Calculated properties

tavorite-type FFeO₄S (space group C2/c), Cl_O (site 1 of 2), site fraction 1/16 by MGGAC (remark: not the ground state) → total spin moment m_s of the cell 19 μB, maximum site-projected spin moment 4.222 μB
Ag₂Au₅(110) slab (space group C2/c), film thickness 9.3 Å by r²SCAN → work function Φ 4.96 eV
AlHf₂Mn₈Nb (space group P3m1) by PBEsol+DMFT → maximum dynamically screened moment of a d shell in the paramagnetic state 0.968 μB, max. d-shell μ_inst 2.259 μB
M'-type yttrium tantalate by HSE06 → strong-absorption onset (α = 10 μm⁻¹) 6.327 eV, 589 nm reflectivity 11.42 %, n(589 nm) 2.021, absorption index k at 589 nm 0.000, n(193 nm) 2.825, absorption index k at 193 nm 0.227
AuTaW, (100) thin film, ~8 Å thick, outermost Au replaced by Ag by HSE06 → DOS within ~0.2 eV of E_F 0.517 states/eV per atom
Mo₂O₈W (space group P-3m1), nanosheet, thickness of 2 layers by r²SCAN+rVV10 → mean nearest-neighbour (NN) spacing 1.788 Å, height difference Δz between the highest and lowest atoms 13.02 Å, average layer-to-layer distance 6.050 Å
Ba₃O₉SrTa₂ (space group P-3m1), Zn_Ta, site fraction 1/4 by HSE06 → calculated largest E_g near the Fermi energy 2.761 eV, calculated E_LUMO − E_HOMO 0.000 eV, total spin moment m_s of the cell 3 μB, maximum site-projected spin moment 0.586 μB
Ge₃O₉TiZr₂ (space group P3), Sn_Ge (site 2 of 3), site fraction 1/9 by HISS → calculated largest E_g near the Fermi energy 4.146 eV, calculated E_LUMO − E_HOMO 4.146 eV
Cs2K2CdP2 (space group R-3m), (11-20) surface, 11.5 Å film by HSE06 → calculated energy band gap 1.03 eV
CuSbSe₃Sn (space group P2₁/m) by PBEsol → volume per atom 23.8 A^3/atom
CuTi₅(100) slab (space group Cmmm), film thickness 8.0 Å by PBEsol → work function Φ 3.94 eV
ordered Hg₀.₂₅Zn₀.₇₅S(11-20) slab (space group P3m1), film thickness 7.7 Å by r²SCAN → IP 6.29 eV
Ca₃SiO₅ (tricalcium silicate) (space group P6₃mc), neutral V_Ca, cell size N_atoms = 36 by PBEsol → maximum site-projected spin moment 0.444 μB
Ca₃Ga₉Zn₂ (space group C2/m), Ta_Ca (12-fold site), site fraction 1/6 by r²SCAN+SOC (remark: doubtful: it includes the strain energy of another functional's geometry) → ΔE_sub 3.31 eV
HgMg₂Te₆Zn₃ (space group P3m1), neutral V_Te (site 3 of 6), cell size N_atoms = 36 by HISS → calculated largest E_g near the Fermi energy 2.415 eV, calculated E_LUMO − E_HOMO 2.415 eV
ordered InTe₀.₅Se₀.₅ (space group P6₃mc), nanosheet, thickness of 2 layers by HSE06+D3 → calculated minimum direct energy gap 1.545 eV, hole effective mass (harmonic mean over directions) 2.729 m0
Al₅Cu₄Ru (space group Cm), neutral V_Cu (next to 6 Al, 3 Cu and 1 Ru), cell size N_atoms = 30 by r²SCAN → mean outward relaxation of the nearest neighbours around the defect -0.043 Å, maximum displacement of a host atom from its unrelaxed position 0.132 Å
Al₄Co₃Cu(110) slab (space group P4/mmm), film thickness 6.0 Å by HSE06 (remark: doubtful: it includes the strain energy of another functional's geometry) → surface energy γ 2.20 J/m2
Nb₄RhTi₄ (space group I4/mmm) by HSE06 → DOS within ~0.4 eV of E_F 1.028 states/eV per atom
Co₃Ti(0001) slab (space group P6₃/mmc), film thickness 10.3 Å by r²SCAN (remark: doubtful) → magnetic moment per atom 0.73 μ_B/atom
Bi₂CoLa₄(100) slab (space group I4/mmm), film thickness 7.4 Å by r²SCAN → surface energy γ 0.77 J/m2
MnPdO4, F substituting for O (next to 2 Mn and 1 Pd) in a sheet, 1 in 24 by r²SCAN (remark: not the ground state) → calculated largest E_g near the Fermi energy 0.890 eV, calculated E_LUMO − E_HOMO 0.890 eV
Br₂ClCs₃ (space group P-3m1) by LDA → electron effective mass m* 0.38 m0
C₆Hf₃Nb₂Ta (space group C2/m) by PBEsol (remark: without LO-TO splitting) → highest optical phonon frequency at Γ 704 cm-1
Al₂NiTi, (001) thin film, around 12 Å in thickness, indices relative to the ordered structure's axes, outermost Al exchanged for Ge by PBEsol → DOS within ~0.2 eV of E_F 0.783 states/eV per atom
HfSeTe (space group Cm) by r²SCAN → DOS within ~0.2 eV of E_F 0.100 states/eV per atom
SrZn2Sn2 (space group P21/m), (100) surface, 14.0 Å film by r²SCAN → mean nearest-neighbour (NN) spacing 2.839 Å, slab thickness between the outermost nuclei 11.90 Å, shortest interatomic distance 2.615 Å
AgBa(010) slab (space group Pnma), film thickness 4.9 Å by r²SCAN → calculated energy band gap 0.00 eV
Cl₅Cs₂Tl₃ (space group C2/m) by PBEsol → Debye temperature (elastic) 89.87 K
Co3C2Se2O10 (space group C2/m), Ni substituting for Co (site 1 of 2), 1 in 6 by HSE06 → calculated largest E_g near the Fermi energy 3.787 eV, calculated E_LUMO − E_HOMO 3.787 eV, total spin moment m_s of the cell 17 μB, maximum site-projected spin moment 2.723 μB
GaI₄Y (space group C2/m), nanosheet, 1L by r²SCAN+rVV10 → E_f -1.37 eV/atom
Ag₄HfSc (space group P4/mmm), neutral Ag_Sc, cell size N_atoms = 24 by HSE06 → DOS within ~0.4 eV of E_F 0.385 states/eV per atom